When intermetallic Ta5WPt2 in P-4m2 is calculated with DFT-r2SCAN, the enthalpy of formation is -0.4 eV atom⁻¹.
We ran PET-OMat-S (machine-learned potential) on an intermetallic Co4Pt3(001) slab in I4/mmm (12.5 Å film) and found that its surface energy γ is 1.8 J m⁻².
We ran HSE12 on an ordered GaP0.2Sb0.8(100) slab in Imm2 (8.5 Å film) and found that its calculated bandgap energy is 1.5 eV.
We ran DFT-HSE06 on a neutral Ba vacancy in intermetallic Ba2SrPd4Sn3 in P-4m2 (30-atom cell, from the pure elements) (remark: doubtful: it includes the strain energy of another functional's geometry) and found that its defect formation enthalpy ΔHf is 2.6 eV.
When MgGa5AlN2P5 in P1 (far pair) is calculated with PET-OMat-S (machine-learned potential), the pair binding energy (negative = bound) is -0.981 eV.
When intermetallic AgSn5 in Cmmm is calculated with MS-B86bl (remark: doubtful: it includes the strain energy of another functional's geometry), the enthalpy of formation is 0.1 eV atom⁻¹.
We ran v2-sregTM on an ordered Zr0.5Ti0.5MoC2(010) slab in C2/m (6.2 Å film) and found that its work function φ is 3.9 eV.
We ran DFT-HSE06 on ordered K0.5Li0.5AgI2 in I222 and found that its calculated bandgap energy is 2.7 eV.
When the (110) facet of strontium gallium antimonide SrGaSb in Pnma (8.3 Å film) is calculated with vdW-DF2, the N(E) within ~0.2 eV of EF is 0.213 states/eV per atom.
When a free-standing 2D crystal of ordered HfS0.2Se1.6Te0.2 in Cm (1 layer) is calculated with vdW-DF2, the E_vac − E_CBM is 5.1 eV.
When intermetallic Sc3TiIr4 in P4/mmm is calculated with BLYP (remark: doubtful: it includes the strain energy of another functional's geometry), the enthalpy of formation is -1.1 eV atom⁻¹.
We ran MACE-MPA-0 (machine-learned potential) on SrCaCo4GaB3 in C2 (remark: doubtful: the cell and its end members may not have kept one structure) and found that its formation energy referenced to the F222 phases of SrCaCo4Ga4 and SrCaCo4B4 is 54.53 meV/atom.